First-principles data

According to AM05, Zn4SSe3 (Amm2, No. 38) (uniaxially strained by -1.5% along [010], zero transverse strain) has a conduction-band effective mass of 0.12 m_0.
According to HSE06+D3(BJ), COSe (R3m, No. 160) (in the unit cell of COS) has a theoretical band gap of 4.92 eV.
At the PET-OMat-S (machine-learned potential) level, PdMnS2 (R-3m, No. 166) (remark: without LO-TO splitting) shows a highest optical phonon frequency at Γ of 419 cm^-1.
At the hybrid DFT (HSE06) level, Al7Ti (Fm-3m, No. 225) (+1% (001) biaxial strain) shows a theoretical band gap of 0.00 eV.
According to PET-OMat-S (machine-learned potential), Al4InAsSb4 (I-4, No. 82) (pressure: 1 GPa) has an elastic constant C44 of 35.65 GPa, a Poisson's ratio (Hill) of 0.285, a polycrystalline longitudinal elastic wave velocity v_l of 4.487 km s⁻¹, a transverse acoustic velocity v_T in polycrystalline form of 2.462 km s⁻¹ and a Debye characteristic temperature from elastic data of 265.3 K.
At the DFT (r2SCAN) level, Al2NiCr (P4/mmm, No. 123) (remark: without LO-TO splitting) shows a highest optical phonon frequency at Γ of 339 cm^-1.
According to SCAN+rVV10, HfPbSiO5 (C2/c, No. 15) (+1.5% (100) biaxial strain) has a theoretical band gap of 3.73 eV.
At the MACE-MPA-0 (machine-learned potential) level, Ba2AlSbO6 (Fm-3m) shows a heat of formation of -2.57 eV/atom.
At the vdW-DF-C09 level, PdV2Ta6 (Immm, No. 71) (+1.5% strain applied along the [010] axis) shows a density of electronic states g(E) within roughly 0.2 eV on either side of the Fermi level of 0.926 states/eV per atom.
According to SevenNet-0+D3(BJ) (machine-learned potential), BiBa5AsO2 (Cm, No. 8) (remark: without LO-TO splitting) has a highest optical phonon frequency at Γ of 272 cm^-1.
According to MACE-MPA-0 (machine-learned potential), Ni2AgCuIn2 (P3m1) has an atomic volume of 15.6 Å3/atom.
According to DFT (LDA), Y4AgLi3Se8 (P-3m1, No. 164) (remark: doubtful: it includes the strain energy of another functional's geometry) has a heat of formation of -1.59 eV/atom.
At the DFT (r2SCAN) level, CsSbN2 (Fd-3m, No. 227) shows an atomic volume of 22.0 Å3/atom.
According to PET-OMat-S (machine-learned potential), Ni2CaO3 (Immm, No. 71) has an atomic volume of 10.9 Å3/atom.
According to mBEEF, HfInTe2 (R-3m) has a heat of formation of -0.54 eV/atom.
According to TPSSh, ZnTe (P6422) (at 8 GPa) has a theoretical band gap of 1.40 eV. Experiment gives ZnTe (F-43m) at ambient pressure a band gap of 2.2 eV (approximate).
At the DFT (PBEsol) level, CoTiF6 (Fm-3m) shows a heat of formation of -2.76 eV/atom.
At the DFT (r2SCAN) level, PbGe3Te4 (R3m, No. 160) shows an atomic volume of 30.9 Å3/atom.
At the r2SCAN+SOC level, Al3CoNi2 (P3m1, No. 156) shows a density of electronic states g(E) within roughly 0.2 eV on either side of the Fermi level of 0.592 states/eV per atom, a largest on-site spin moment of 1.672 μB and a maximum absolute local orbital moment of 0.075 μB.
At the r2SCAN+SOC level, Ir2RuNb (P4/mmm, No. 123) shows a density of electronic states g(E) within roughly 0.2 eV on either side of the Fermi level of 0.641 states/eV per atom.
At the rev-vdW-DF2 level, TiMo2S2Se4 (P-3m1, No. 164) shows a density of electronic states g(E) within roughly 0.2 eV on either side of the Fermi level of 0.368 states/eV per atom.
According to r2SCAN+SOC, Li6TaBiO8 (Fmm2) has an atomic volume of 9.7 Å3/atom.
According to DFT (LDA), CoIr5Ta2 (Amm2, No. 38) (-1% (001) biaxial strain) has a theoretical band gap of 0.00 eV.
At the DFT (r2SCAN) level, Sn6Ge5Si (P3m1) (-2.4% biaxial strain in the (0001) plane, other dimensions held) (remark: doubtful) shows an E_strained − E_unstrained of 14.28 meV/atom.
At the r2SCAN+D3(BJ) level, C2H7ClN4O4Se (P-1, No. 2) shows a theoretical band gap of 3.15 eV.
According to DFT (PBEsol), PtGdPO (P4/nmm, No. 129) has a heat of formation of -1.93 eV/atom.
According to SOGGA11, Cs4F3Br (Pmmm, No. 47) (remark: doubtful) has an orientationally averaged effective hole mass (harmonic average) of 7.949 m_0.
According to PBEsol+D3(BJ), HgSe (P42/mnm, No. 136) has a theoretical band gap of 0.00 eV. In the lab, HgSe (F-43m) shows a band gap of 0.0 eV (zero-gap material).
At the MACE-MPA-0 (machine-learned potential) level, Al2NiCo3 (Cm, No. 8) (+1.6% (100) biaxial strain) shows an E_strained − E_unstrained of 0.512 meV/atom and an average in-plane normal stress (+ tensile, − compressive) of 0.285 GPa.
According to hybrid DFT (HSE06), CrCdF6 (R-3, No. 148) has a theoretical band gap of 3.17 eV.
At the mBJ level, ZnHg3Cd2Te6 (Cm, No. 8) (pressure: 4 GPa) shows a theoretical band gap of 0.88 eV.
According to PBEsol+DMFT, InCo2MnN (P4/mmm, No. 123) (+1.6% strain applied along the [001] axis) has a largest persistent d-electron local moment in the paramagnet of 2.786 μB and an instantaneous d-shell moment (maximum over sites) of 3.117 μB.